DFT results

MgV3O7 (Cm) | r2SCAN+U | net moment 0.00 μB per atom
tetragonal Nb4InO6 (#123) | r2SCAN | net moment 0.00 μB per atom
orthorhombic BeCN2 (#36) | HSE06 | net moment 0.00 μB per atom
monoclinic Cd2TeO5 (#15) | r2SCAN | net moment 0.00 μB per atom
cubic ZnFe3 (#225) | r2SCAN | net moment 1.98 μB per atom
baddeleyite-type niobium oxynitride (#14) | r2SCAN | net moment 0.00 μB per atom
monoclinic Be4Ba3Si4B4O21 (#7) | r2SCAN | net moment 0.00 μB per atom
Ca2Sb (I4/mmm) | r2SCAN | net moment 0.00 μB per atom
monoclinic Bi3Ho8O8Te (#12) | r2SCAN (remark: 4f moments left out) | net moment 0.00 μB per atom
tetragonal Au6Ag20Mg4La6Ca9Te15 (#123) | PBEsol | net moment 0.00 μB per atom
tetragonal V2BiGdO8 (#119) | r2SCAN (remark: the magnetic order is undecided) | net moment 0.58 μB per atom
triclinic Ca4Al2Ge2O12 (#1) | r2SCAN+rVV10 | net moment 0.00 μB per atom
cubic SnMgCs2Cl6 (#225) | r2SCAN | net moment 0.00 μB per atom
orthorhombic Na4F (#63) | r2SCAN | net moment 0.00 μB per atom
PbMoO4 (P21/c) | r2SCAN+U | net moment 0.00 μB per atom
rhombohedral Mo2AsTe4 (#166) | r2SCAN+rVV10 | net moment 0.00 μB per atom
monoclinic MoCsOBr2F3 (#12) | rev-vdW-DF2 | net moment 0.00 μB per atom
trigonal Mg18LuLiSe16S4 (#156) | r2SCAN | net moment 0.00 μB per atom
In9S10 (P-3m1) | r2SCAN | net moment 0.00 μB per atom
monoclinic Ti3Cu3O8 (#12) | r2SCAN+U | net moment 0.00 μB per atom
monoclinic NbBiCa2O6 (#14) | r2SCAN | net moment 0.00 μB per atom
hexagonal AuAg4Sr (#187) | PBEsol | net moment 0.00 μB per atom
Li2Ti3Pd2AgInAl2 (Imm2) | B3LYP | net moment 0.00 μB per atom
KSnBi (P63mc) | r2SCAN | net moment 0.00 μB per atom
monoclinic CuAgO2 (#12) | HSE06 | net moment 0.00 μB per atom
cubic MoLiO2 (#216) | HSE06 | net moment 0.00 μB per atom
tetragonal AlNOF4 (#100) | r2SCAN+rVV10 | net moment 0.00 μB per atom
hexagonal Th3SrSi8 (#191) | r2SCAN | net moment 0.00 μB per atom
stillwellite-type lanthanum borogermanate (#144) | r2SCAN | net moment 0.00 μB per atom
ZnGeTe2 (I-42d) | r2SCANh | net moment 0.00 μB per atom
monoclinic TaCaBaN3 (#9) | r2SCAN | net moment 0.00 μB per atom
Al3BS2 (P63/mmc) | HSE06 | net moment 0.00 μB per atom